crystal, symmetry, case, theory, remark, result
"bare Si(100), with buckled dimers (p(2×2))", -, "reacted MoOCl4 (split into Cl2MoO (on Si) and 2 × Cl (on Si)), coverage 0.85 per nm²", r²SCAN on r²SCAN+rVV10 geometries, other products may be lower, ΔVL on adsorption with respect to the adsorbate-free substrate 0.07 eV
clean NiSi(010) surface (indexed in Pnma with b as the shortest axis), -, "Zn atom (in C2H5Zn; bonded to C, and to 2 Si and 2 Ni of the surface) of reacted ZnEt2 (split into C2H5Zn (on Ni and Si) and C2H5 (on Si)), adsorbed at a surface density of 0.44 × 10¹⁴ per cm²", RPBE ΔSCF on r²SCAN+rVV10 geometries, "its lab check passed, but had no case like this; the thin slab distorts; the surface is metastable, as it has a lower form; its calibration, in a metal, may not carry over; other products may be lower", "Zn 2p3/2 binding energy (referenced to the Fermi level, calibrated to one measured line) 1021.25 eV"
InGaZnO4, P2/m, "Al on Zn's site next to a vacancy of In, Ga and Zn ordered in rows, charge -2, on the In site with 6 O at 2.15 to 2.21 Å, atom: Al with 4 O at 1.75 to 1.83 Å, part of the defect", r²SCAN ΔSCF, "such values missed their lab check, which had only other elements", Al 2p BE shift referenced to the aluminum-on-gallium defect with charge 0 -0.39 eV; initial-state Al 2p binding-energy shift with respect to the Al_Ga defect with charge 0 -0.41 eV; final-state screening term in ΔEB(Al 2p) relative to Al_Ga(q = 0) 0.02 eV
TaC, Fm-3m, "Ag migration by the vacancy mechanism, on C's site, paired with a vacancy of C", RPBE on r²SCAN geometries, the same calculation in r2SCAN missed its lab check, Q at fixed vacancy concentration 2.96 eV
bare TiSi2(001) in the C54 phase, -, "tetrakis(dimethylamido)hafnium adsorbed on a full inhibitor layer of bis(dimethylamino)dimethylsilane (bound by SiMe2(NMe2)2 → SiC4H12N* + C2H6N*; 1.3 per nm²), surface cell area 1.57 nm², p = 10 Pa", transition-state theory on optB88-vdW//r²SCAN+rVV10, not checked against measurements; the slab has a lower form; with estimated vibrations, "log10 of the equilibrium fractional coverage by the intact molecule at 250 °C, ignoring reactions -7.6"
ZrBe2, P6/mmm, -, GGA-PBEsol, not checked against measurements; the lattice has imaginary phonons at 295 K in one or more functionals, "specific Sharvin conductance, (0001) plane 0.946 ×10¹⁵ S/m²; specific Sharvin conductance, (10-10) plane 0.633 ×10¹⁵ S/m²; specific Sharvin conductance, (11-20) plane 0.657 ×10¹⁵ S/m²; specific Sharvin conductance, (10-11) plane 0.833 ×10¹⁵ S/m²; ballistic conductance per area, mean over all planes 0.767 ×10¹⁵ S/m²"
a shorted capacitor of polar (Pca21) Hf0.5Zr0.5O2 (001) between Ti-ended TiN(111) electrodes, -, "8 cation planes thick, ordered alloy, rock-salt TiN strained to fit the film, abrupt single-domain model, polarization counted from cubic fluorite, with 1/2 F added for each outermost cation at its top interface", PBEsol on r²SCAN+rVV10 geometries, not checked against measurements, "energy asymmetry between the polar states, E(Pup) − E(P_down) -0.11 J/m^2"
W at the Σ5 (210)[001] symmetric tilt grain boundary in fcc Rh, -, "substituting for Rh, 6.19 solute atoms per nm²", LAK + Landauer transport, the same calculation in r2SCAN missed its lab check on pure metals' clean boundaries; may not be converged, "solute-induced increase in specific grain boundary resistance 0.502 fΩ m²; resistance-area product 0.804 fΩ m²; average reflection probability R 65.6 %; area-normalised Landauer conductance, G/A 0.8161 ×10¹⁵ S/m²"
monoclinic zirconium dioxide, P2_1/c, "substitutional S impurity at the O site (SO), 3-fold Zr-coordinated O site, mean distance 2.09 Å, total magnetic moment 0 μB for q = 0 and 1 μB for q = -1", HISS, this method missed its lab check, acceptor ionization energy (0/−1) 5.84 eV; (0/−1) thermodynamic transition level below the conduction band edge 0.30 eV
otherwise H-covered Ge(110), -, "reaction NH3(g) → NH2* + H* (dissociative adsorption) at two bonded surface atoms (bare Ge and bare Ge), 1.36 nm² cell", RPBE//r²SCAN+rVV10, not checked against measurements, "adsorption energy before reaction, E(adsorbed) − E(separated) -0.59 eV; reaction energy relative to the separated reactants -0.44 eV"
a-In–Ga–Zn–O with cation ratio In:Ga:Zn = 4:2:3, -, "O atom (neighbours In at 2.04 Å (which has 5 O), In at 2.08 Å (5 O), In at 2.15 Å (6 O)), defect-free, quenched sample 3, rearranged to a lower-energy structure, broadened by 1 eV, energy axis aligned to the experimental ZnO peak", r²SCAN with a full core hole, not checked against measurements; a learned potential made the glass, X-ray absorption cross-section σ at O K-edge peak 1 of 2 0.95 Mb; O K-edge absorption cross section at the 2nd of 2 peaks 0.79 Mb
V3B4, Immm, "r2SCAN structure, axes a < b < c", GGA-PBEsol, -, "specific Sharvin conductance, (111) plane 0.827 ×10¹⁵ S/m²"
wurtzite gallium nitride, -, "interstitial H atom (H_i), charge -1, C3v symmetry, local vibrational mode: the 2nd highest of 2", r²SCAN, -, wave number within the harmonic approximation 1256 cm-1; harmonic vibrational frequency of the deuterated defect (H → D) 923 cm-1
Sn–O bond cleavage in Sn(OH)3-OSn(OH)3 (SnO2 cluster model) by two HF molecules in aqueous solution, -, "3 additional explicit water molecules, 1 M preassociated etchant, incoming ligand binds to the metal first", ωB97M-V/SMD//B3LYP-D4, "this method missed its lab check; includes the metal's uptake of water; the metal may hold too few waters; forms with a further bridge, which can be much lower, were left out", "ΔEel(separated reactants → reactant complex) -162.2 kJ/mol; electronic energy of the first saddle point (Sn–F bond making with H transfer) relative to the separated-reactant asymptote -148.8 kJ/mol; electronic energy of the 1st intermediate (target bond intact, non-water ligand added to the metal) minus the sum of the electronic energies of the isolated reactants -219.1 kJ/mol; electronic energy of the second transition state relative to the separated reactants (Sn-F forms and H transfer) -175.4 kJ/mol; ΔEel of INT2 vs. separated reactants (scissile bond intact, new non-aqua ligand on the metal) -251.7 kJ/mol; ΔEel of the Sn–O bond-breaking transition state TS3 vs. separated reactants -193.9 kJ/mol"
"monoclinic (P21/c) ZrO2 with Gd on 6.25% of the cation sites, Sc on 6.25% of the cation sites and compensating vacancies on 3.12% of the O sites", -, "stress-free, one quasi-random Zr28Gd2Sc2O62 cell", HSE, -, "tr(ε^S)/3 (static, relative) 19.0; ε_min^S (static, smallest principal value) 16.6; intermediate principal value of the clamped static dielectric tensor 19.4; greatest principal value of the static relative permittivity tensor at zero strain change 20.9"
(100)-(2×1) Si0.5Ge0.5 with one H on each dimer atom, -, "etch step (*Ge)2(*SiH)GeH + H2O(g) + H2O(g) → (*Ge)2(*SiH)Ge(OH) + H2(g) + H2O(g) (H2O replacing H, with a second H2O as the proton's relay), 1.22 nm² surface cell", RPBE//r²SCAN+rVV10, r2SCAN+rVV10 missed its lab check on barriers; one random arrangement of the alloy, "barrier height measured from the adsorbed state 1.55 eV; ETS relative to the separated reactants 1.68 eV; energy barrier of the back reaction from the adsorbed products 1.60 eV; overall energy barrier, desorption included (largest energy rise from any state to any later state) 1.68 eV"